Computed values

The (111) surface of L12 TaIr3 [Pm-3m] (4.5 Å film) was studied in PBE, where its mean nearest-neighbor separation equals 2.606 Å, its film thickness t from the outermost nuclear positions equals 2.123 Å and its shortest interatomic distance d_min equals 2.606 Å. Within PBEsol, a (11-20)-oriented surface of Ge2PbSi [#156] (6.2 Å thick layer) is found to have a mean nearest-neighbor separation of 2.506 Å, a film thickness t from the outermost nuclear positions of 4.901 Å and a shortest interatomic distance d_min of 2.380 Å. Within PBEsol, a (110)-oriented surface of AgAlCuNi [#99] (8.2 Å thick layer) is found to have a mean nearest-neighbor separation of 2.459 Å, a film thickness t from the outermost nuclear positions of 6.431 Å and a shortest interatomic distance d_min of 2.318 Å. Within PBEsol, a (001)-oriented surface of NiPdSi2 [#11] (11.7 Å thick layer) is found to have a mean nearest-neighbor separation of 2.306 Å, a film thickness t from the outermost nuclear positions of 10.44 Å and a shortest interatomic distance d_min of 2.259 Å. A (010)-oriented surface of Au2BaO4Pb [#12] (3.8 Å thick layer) was studied in PBE, where its mean nearest-neighbor separation equals 2.086 Å, its film thickness t from the outermost nuclear positions equals 2.314 Å and its shortest interatomic distance d_min equals 1.992 Å. The (0001) surface of AuAg2 [P-3m1] (14.5 Å film) was studied in PBE, where its mean nearest-neighbor separation equals 2.921 Å, its film thickness t from the outermost nuclear positions equals 11.92 Å and its shortest interatomic distance d_min equals 2.898 Å. The (001) surface of AgCuSn [I4/mmm] (6.4 Å film) was studied in PBE, where its mean nearest-neighbor separation equals 2.725 Å, its film thickness t from the outermost nuclear positions equals 3.599 Å and its shortest interatomic distance d_min equals 2.699 Å. Within PBEsol, a (101)-oriented surface of Au4In2Rb [#140] (6.0 Å thick layer) is found to have a mean nearest-neighbor separation of 2.817 Å, a film thickness t from the outermost nuclear positions of 5.085 Å and a shortest interatomic distance d_min of 2.697 Å. A (0001)-oriented surface of In3Ni2 [#164] (10.5 Å thick layer) was studied in LDA, where its mean nearest-neighbor separation equals 2.592 Å, its film thickness t from the outermost nuclear positions equals 8.834 Å and its shortest interatomic distance d_min equals 2.574 Å. The (10-10) surface of NiMoP2 [P63/mmc] (14.5 Å film) was studied in PBE, where its mean nearest-neighbor separation equals 2.324 Å, its film thickness t from the outermost nuclear positions equals 13.64 Å and its shortest interatomic distance d_min equals 2.237 Å. Within PBE, a (010)-oriented surface of Al2GaN4Sc [#8] (4.9 Å thick layer) is found to have a mean nearest-neighbor separation of 1.873 Å, a film thickness t from the outermost nuclear positions of 3.506 Å and a shortest interatomic distance d_min of 1.804 Å. A (001)-oriented surface of TaW2 [#69] (20.2 Å thick layer) was studied in PBEsol, where its mean nearest-neighbor separation equals 2.719 Å, its film thickness t from the outermost nuclear positions equals 17.93 Å and its shortest interatomic distance d_min equals 2.704 Å. A sheet of TaNI [P3m1] (2 layers) was studied in PBE+D3(BJ), where its mean nearest-neighbor separation equals 2.358 Å, its distance between the outermost atomic planes equals 20.49 Å and its average interlayer distance d equals 11.46 Å. Within PBEsol, a (11-20)-oriented surface of CoMnN2 [#160] (4.5 Å thick layer) (remark: doubtful) is found to have a mean nearest-neighbor separation of 1.751 Å, a film thickness t from the outermost nuclear positions of 3.217 Å and a shortest interatomic distance d_min of 1.681 Å. A (010)-oriented surface of Ge2PtZr [#31] (12.5 Å thick layer) was studied in PBE, where its mean nearest-neighbor separation equals 2.623 Å, its film thickness t from the outermost nuclear positions equals 11.13 Å and its shortest interatomic distance d_min equals 2.534 Å. The (10-10) surface of ScAlN2 [R-3m] (3.5 Å film) was studied in PBEsol, where its mean nearest-neighbor separation equals 1.945 Å, its film thickness t from the outermost nuclear positions equals 2.308 Å and its shortest interatomic distance d_min equals 1.877 Å. The (100) surface of Cu3In2AlO6 [C2/m] (21.4 Å film) was studied in PBE, where its mean nearest-neighbor separation equals 1.902 Å, its film thickness t from the outermost nuclear positions equals 20.76 Å and its shortest interatomic distance d_min equals 1.807 Å. Within PBE, a (110)-oriented surface of tiemannite (HgSe) (19.9 Å thick layer) is found to have a mean nearest-neighbor separation of 2.668 Å, a film thickness t from the outermost nuclear positions of 18.09 Å and a shortest interatomic distance d_min of 2.633 Å. A (010)-oriented surface of ordered CdSe0.2Te0.8 [#160] (4.6 Å thick layer) was studied in PBE, where its mean nearest-neighbor separation equals 2.731 Å, its film thickness t from the outermost nuclear positions equals 2.917 Å and its shortest interatomic distance d_min equals 2.604 Å. A (11-20)-oriented surface of Bi3Pd2Pt [#167] (7.4 Å thick layer) was studied in PBEsol, where its mean nearest-neighbor separation equals 2.763 Å, its film thickness t from the outermost nuclear positions equals 5.918 Å and its shortest interatomic distance d_min equals 2.750 Å. A two-dimensional structure of ClNZr [#166] (number of layers: 1) was studied in r2SCAN+D3(BJ), where its mean nearest-neighbor separation equals 2.338 Å, its distance between the outermost atomic planes equals 6.234 Å and its unit-cell parameter a equals 3.603 Å. Within PBE+D3(BJ), a two-dimensional structure of HfS4V [#10] (2 ML) is found to have a mean nearest-neighbor separation of 2.408 Å, a distance between the outermost atomic planes of 8.603 Å and an average interlayer distance d of 5.619 Å. Within PBE, a (010) surface slab of CoCuSi2 (~12 Å thick, indexed on the ordered crystal's axes, outermost Cu replaced by Pd) is found to have a mean nearest-neighbor separation of 2.314 Å, a distance between the outermost atomic planes of 10.70 Å and a substituent–host NN distance in the slab of 2.388 Å. A (001)-oriented surface of B20 MnSi [#198] (4.5 Å thick layer) was studied in PBE, where its mean nearest-neighbor separation equals 2.363 Å, its film thickness t from the outermost nuclear positions equals 3.043 Å and its shortest interatomic distance d_min equals 2.332 Å. Within PBE+D3(BJ), a two-dimensional structure of Hf2S8SnTi [#10] (number of layers: 1) is found to have a mean nearest-neighbor separation of 2.485 Å, a distance between the outermost atomic planes of 3.272 Å, a unit-cell parameter a of 3.572 Å and a cell length b of 12.39 Å. A (010)-oriented surface of O2Si [#9] (13.1 Å thick layer) was studied in PBEsol, where its mean nearest-neighbor separation equals 1.590 Å, its film thickness t from the outermost nuclear positions equals 11.93 Å and its shortest interatomic distance d_min equals 1.537 Å. A (100)-oriented surface of ordered Zr0.5Hf0.5O2 [#119] (6.0 Å thick layer) was studied in PBE, where its mean nearest-neighbor separation equals 1.997 Å, its film thickness t from the outermost nuclear positions equals 4.834 Å and its shortest interatomic distance d_min equals 1.903 Å. A (100)-oriented surface of ordered In0.5Ga0.5N [#31] (6.8 Å thick layer) was studied in PBE, where its mean nearest-neighbor separation equals 1.958 Å, its film thickness t from the outermost nuclear positions equals 5.391 Å and its shortest interatomic distance d_min equals 1.858 Å. Within PBE, a (110)-oriented surface of zinc-blende TeZn (10.9 Å thick layer) is found to have a mean nearest-neighbor separation of 2.635 Å, a film thickness t from the outermost nuclear positions of 9.098 Å and a shortest interatomic distance d_min of 2.611 Å. A (10-10)-oriented surface of C2NbTi [#166] (4.5 Å thick layer) was studied in PBEsol, where its mean nearest-neighbor separation equals 2.025 Å, its film thickness t from the outermost nuclear positions equals 3.391 Å and its shortest interatomic distance d_min equals 2.001 Å. Within PBE, a (11-20)-oriented surface of ordered Mg0.5Zn0.5Se [#156] (6.2 Å thick layer) is found to have a mean nearest-neighbor separation of 2.461 Å, a film thickness t from the outermost nuclear positions of 4.512 Å and a shortest interatomic distance d_min of 2.392 Å. The (11-20) surface of Ga2AlP3 [P3m1] (3.9 Å film) was studied in PBEsol, where its mean nearest-neighbor separation equals 2.285 Å, its film thickness t from the outermost nuclear positions equals 2.354 Å and its shortest interatomic distance d_min equals 2.280 Å.